Calculated properties

r2SCAN predicts that AgZn3Al4 (No. 12) has a plasma frequency of 8.36 eV, a rms Fermi velocity of 11.1 ×10⁵ m/s, a resistivity times mean free path of 8.34 ×10⁻¹⁶ Ω m², a lowest plasma frequency of 7.67 eV, a highest plasma frequency of 9.10 eV and a resistivity times mean free path along best axis of 7.36 ×10⁻¹⁶ Ω m².
r2SCAN gives Mg3Rh4Sb (No. 166) a plasma frequency of 4.01 eV, a rms Fermi velocity of 6.29 ×10⁵ m/s, a resistivity times mean free path of 22.1 ×10⁻¹⁶ Ω m², a lowest plasma frequency of 3.99 eV, a highest plasma frequency of 4.02 eV and a resistivity times mean free path along best axis of 22.0 ×10⁻¹⁶ Ω m².
r2SCAN gives CaZn4Sn3 (No. 123) a plasma frequency of 4.35 eV, a rms Fermi velocity of 7.47 ×10⁵ m/s, a resistivity times mean free path of 20.6 ×10⁻¹⁶ Ω m², a lowest plasma frequency of 3.48 eV, a highest plasma frequency of 4.73 eV and a resistivity times mean free path along best axis of 18.3 ×10⁻¹⁶ Ω m².
r2SCAN gives Sc2RhAl8 (No. 123) a plasma frequency of 4.61 eV, a rms Fermi velocity of 7.04 ×10⁵ m/s, a resistivity times mean free path of 17.2 ×10⁻¹⁶ Ω m², a lowest plasma frequency of 3.47 eV, a highest plasma frequency of 5.08 eV and a resistivity times mean free path along best axis of 14.7 ×10⁻¹⁶ Ω m².